First-principles data

3C-silicon carbide [F4̄3m], Y substitutional on C, 1E20 defects/cm3 of charge +3, Y relaxes away from the ideal site, phonon scattering by carriers not included; r2SCAN + T-matrix and Boltzmann transport (remark: this method missed its lab check on dopants that give free carriers; the defect's scattering is probably a little low; may not be converged in the phonon mesh); lattice thermal conductivity κL at 300 K for a boundary mean free path of 20 nm: 25.1 W m-1 K-1; lattice thermal conductivity κL at 300 K for a boundary mean free path of 100 nm: 46.7 W m-1 K-1; lattice thermal conductivity κL at 300 K for a boundary mean free path of 1000 nm: 67.0 W m-1 K-1